Ta3Fe (#123); r²SCAN; mean Bader basin volume (Ta) 16.8 Å³; mean Bader basin volume (Fe) 14.8 Å³
LaTiO3 (R-3c); r2SCAN+U; field gradient Vzz (La) 10.3 ×10²¹ V/m²; field gradient's asymmetry (La) 0.00; quadrupole coupling size (La) 51.2 MHz; highest NQR line (La) 11.0 MHz; field gradient Vzz (Ti) -6.00 ×10²¹ V/m²; field gradient's asymmetry (Ti) 0.00
Zr2ZnAl (#139); r²SCAN; mean Bader charge (Zr) 0.89 e; mean Bader charge (Zn) -0.97 e; mean Bader charge (Al) -0.81 e
C8H8Br2CoN2S2 (C2/c); r2SCAN+rVV10; shear modulus 9.7 GPa; Young's modulus 24.8 GPa; Poisson ratio 0.28; density 2.33 g/cm³; hydrostatic bulk modulus 12.6 GPa; universal anisotropy index 5.1
Hf2Co12P7 (#174); r²SCAN; resistivity times mean free path along worst axis 118 ×10⁻¹⁶ Ω m²; spin polarisation of current 62 %
Sc4Co2Rh (#166); r²SCAN (remark: metallic, and in good metals electrons carry most of the heat); bulk over shear modulus 1.86; longitudinal sound speed 5.20 km/s; transverse sound speed 2.91 km/s; mean sound speed 3.24 km/s; Debye temperature 371 K; minimum lattice thermal conductivity 0.91 W/(m K)
La4C7 (#14); r²SCAN; mean Bader charge (La) 1.77 e; mean Bader charge (C) -1.01 e
Cs4ThSe4 (#12); r2SCAN+rVV10; nearest neighbours (Th–Se) 2.86 Å; nearest neighbours (Cs–Se) 3.40 Å
TaNb5Rh2 (P-4m2); r²SCAN; theoretical band gap 0.00 eV
MgNiCo3O8 (#166); r2SCAN+U; shear modulus 63.2 GPa; Young's modulus 159 GPa; Poisson ratio 0.26; density 4.72 g/cm³; hydrostatic bulk modulus 100 GPa; universal anisotropy index 0.95
Ba2PdPt (#11); r²SCAN; unscreened plasma energy of free electrons 1.69 eV; least unscreened plasma energy over polarisations 1.38 eV; lowest plasmon 6.01 eV; sunlight absorbed by an opaque piece 55 %; daylight through a 10 nm film 37 %; width of hyperbolic range 0.00 eV
NaPbNpCl6 (P-31c); r2SCAN+rVV10 shifted to the HSE06 gap; refractive index at long wavelengths 1.78; electronic permittivity 3.16; refractive index at 589 nm 1.81; birefringence at long wavelengths 0.064; birefringence at 589 nm 0.072; Abbe number 36
La2SiO5 (P21/c); r²SCAN; electron density of states mass 14 m_e; effective density of conduction states at 300 K 1.3e+21 per cm³; distance to the next conduction band 0.00 eV; hole mass 2.7 m_e; hole density of states mass 2.5 m_e; effective density of valence states at 300 K 1e+20 per cm³
Mg2RuSn (#194), Mössbauer hyperfine parameters of 99Ru; r²SCAN; isomer shift against Ru metal (Ru) -0.39 mm/s; quadrupole coupling (Ru) -0.08 mm/s; field gradient Vzz (Ru) -1.00 ×10²¹ V/m²; field gradient's asymmetry (Ru) 0.00
Fe2Pd2Pt (#71); r²SCAN; interband ε2 (0.5 eV) 50; interband ε2 (0.75 eV) 32; interband ε2 (1 eV) 22; interband ε2 (1.25 eV) 21; interband ε2 (1.5 eV) 25; interband ε2 (2 eV) 27
Sc5As2Se (#62); r²SCAN; formation energy -1.27 eV/atom
Sr2Au3In2 (#63); r²SCAN; electrons per atom (filled shells, Au 5d) 9.7; band centre from the Fermi level (filled shells, Au 5d) -4.78 eV; electrons per atom (filled shells, In 5s) 1.4; band centre from the Fermi level (filled shells, In 5s) -5.55 eV; electrons per atom (filled shells, In 5p) 2.5; band centre from the Fermi level (filled shells, In 5p) -2.92 eV
AcI2F (R3m); r2SCAN+rVV10; volume 33.6 Å³/atom
Ca2In2O5 (Pnma); HSE06; theoretical band gap 2.68 eV
Rh2S2IBr (#8); r2SCAN + SOC; valence spin splitting 200 meV; valence spin splitting coefficient α 1.4 eV Å; conduction spin splitting 6 meV; conduction spin splitting coefficient α 0.17 eV Å
Cs3Ag2O4 (#63); r²SCAN; hole mass (along c) 4.8 m_e; hole mass (along a) 46 m_e
TiNb3C2P2 (#156); r²SCAN; nearest neighbours (Ti–C) 2.18 Å; nearest neighbours (Nb–C) 2.22 Å; nearest neighbours (Ti–P) 2.53 Å; nearest neighbours (Nb–P) 2.56 Å
Gd2Ni12P7 (#174); r²SCAN; plasma frequency 1.92 eV; rms Fermi velocity 1.91 ×10⁵ m/s; resistivity times mean free path 28.6 ×10⁻¹⁶ Ω m²; lowest plasma frequency 1.24 eV; highest plasma frequency 2.83 eV; resistivity times mean free path along best axis 14.2 ×10⁻¹⁶ Ω m²
Y3CuGa3Ge2 (#189); r²SCAN; field gradient Vzz (Ga) -4.85 ×10²¹ V/m²; field gradient's asymmetry (Ga) 0.53; quadrupole coupling size (Ga) 20.1 MHz; highest NQR line (Ga) 10.5 MHz; field gradient Vzz (Ge) -11.7 ×10²¹ V/m²; field gradient's asymmetry (Ge) 0.00
CdHPO3 (#148); r²SCAN; field gradient Vzz (P) -1.33 ×10²¹ V/m²; field gradient's asymmetry (P) 0.09
LaCo3Zn2 (#191); r²SCAN; formation energy -0.10 eV/atom
V2Ga5 (P4/mbm); r²SCAN; interband ε2 (0.5 eV) 24; interband ε2 (0.75 eV) 28; interband ε2 (1 eV) 28; interband ε2 (1.25 eV) 32; interband ε2 (1.5 eV) 45; interband ε2 (2 eV) 28
C15H13N3OS2 (#2); r2SCAN+rVV10; hole mass (at 3° from [111]) 3.4 m_e; hole mass (at 23° from [1−11]) 9.5 m_e
MgFe2Rh3 (#123); r²SCAN; log moment slope with log volume 0.22; hydrostatic bulk modulus 174 GPa
Ca2BiTaO6 (#11); r2SCAN shifted to the HSE06 gap + SOC; theoretical onset above band gap 0.14 eV; onset of direct absorption at 10 per μm 3.33 eV; direct absorption at 589 nm 0.00 per μm; efficiency of an ideal solar cell 0.5 μm thick by direct absorption 12.9 %
MoRh2Al8 (#71); r²SCAN; volume 15.0 Å³/atom
V4O7F5 (#1); r2SCAN+U shifted to the HSE06 gap; refractive index at 589 nm (at 24° from a) 2.03; refractive index at 589 nm (at 28° from b) 2.11; refractive index at 589 nm (at 13° from c) 2.37